Crystal & Case & Method & Remark & Result \\
\hline
α-quartz SiO2(0001) with 9.7 F per nm² & band of the Si-F stretch of F bonded to Si (the lower in wavenumber of 2 such; one mode per cell), lateral cell size 1.4 nm² & DFT-PBEsol & not checked against measurements & infrared intensity per cell for polarization perpendicular to the surface 130 km/mol \\
hydroxylated α-Al2O3(0001), with 15.3 bridging OH per nm² & band of the antisymmetric deformation of CH3 bonded to Si (6 modes per cell) at the reacting site after the step O-H* + SiMe3Cl → O-SiMe3* + HCl, 1.4 nm² cell & HSE06-D3(BJ) & not checked against measurements; the product may have lower forms & infrared intensity per cell for polarization perpendicular to the surface 9.1 km/mol \\
Si(100)-(2×1), with one NH2 and one H on each dimer, and every NH2 on the same side of the row & band of the scissor of NH2 bonded to Si (2 modes per cell) at the reacting site after the step N-H* + SiMe3(NMe2) → N-SiMe3* + HNMe2, 1.2 nm² cell & rev-vdW-DF2 & not checked against measurements; the product may have lower forms & infrared intensity per cell for polarization perpendicular to the surface 9.5 km/mol \\
Ge(100)-2×1 saturated with one OH and one H per dimer (OH groups aligned on one side of the row) & band of the antisymmetric C-H stretch of CH3 bonded to C (6 modes per cell) at the reacting site after the step O-H* + Hf(NEtMe)4 → O-Hf(NEtMe)3* + HNEtMe, lateral cell size 1.3 nm² & DFT-PBEsol & not checked against measurements; the product may have lower forms; rough, from few k-points & infrared band strength per cell, summed over the two in-plane axes 98 km/mol \\
β-Si₃N₄(0001) (NH₂: 6.0 nm⁻², NH: 6.0 nm⁻²) & band of the scissor of SiH2 bonded to I and N (one mode per cell) at the reacting site after the step N-H* + SiH2I2 → N-SiH2I* + HI, lateral cell size 1.5 nm² & rev-vdW-DF2 & not checked against measurements; the product may have lower forms & infrared intensity per cell for polarization perpendicular to the surface 2.9 km/mol \\
clean (0001) surface of ruthenium & band of the antisymmetric deformation of CH3 bonded to N (the lower in wavenumber of 2 such; 2 modes per cell) at the reacting site before the step NMe2* + H* → HNMe2 (earlier: HNMe2 dissociates at a bond to H), lateral cell size 1.0 nm² & DFT-PBEsol & not checked against measurements & infrared intensity per cell for polarization perpendicular to the surface 0.1 km/mol \\
hydroxylated monoclinic HfO₂(1̄11) slab carrying 2.3 bridging and 2.3 terminal OH groups per square nanometer & band of the bend of OH bonded to two Hf (the lower in wavenumber of 2 such; 3 modes per cell) at the reacting site before the step O-H* + HfI4 → O-HfI3* + HI, lateral cell size 1.3 nm² & DFT-PBEsol & not checked against measurements & infrared intensity per cell for polarization perpendicular to the surface 80 km/mol \\
AlN(10-10), with one NH2 on each top Al and one H on each top N & band of the bend of NH bonded to Al and Si (mixed with the Al-N stretch of NH bonded to Al and Si; symmetric Si-C stretch of CH3 bonded to Si; the lower in wavenumber of 2 such; one mode per cell) at the reacting site after the step N-H* + SiMe3(NMe2) → N-SiMe3* + HNMe2, 0.9 nm² cell & r²SCAN+rVV10 & not checked against measurements; the product may have lower forms; less sure, as it couples to atoms that were held & infrared intensity per cell for polarization perpendicular to the surface 3.6 km/mol \\
clean Si0.75Ge0.25(001)-2×1 & band of the Si-H stretch of SiH bonded to Ge and two Si (one mode per cell) at the reacting site after the step Si2H6(g) → Si2H5* + H* (at the two atoms of one dimer (bare Si and bare Si)), lateral cell size 2.4 nm² & r²SCAN+rVV10 & not checked against measurements; this method's intensities are noisy on Si and Ge, and weak ones by twofold or more; the product may have lower forms & infrared intensity per cell for polarization perpendicular to the surface 12 km/mol \\
hydroxylated MgO(111), with 13.1 bridging OH per nm² & band of the rock of CH3 bonded to Si (mixed with the antisymmetric Si-C stretch of CH3 bonded to Si; the 3rd highest in wavenumber of 3 such; 2 modes per cell) at the reacting site after the step O-H* + SiMe3(NMe2) → O-SiMe3* + HNMe2, 0.9 nm² cell & DFT-PBEsol & not checked against measurements; the product may have lower forms & infrared intensity per cell for polarization perpendicular to the surface 0.1 km/mol \\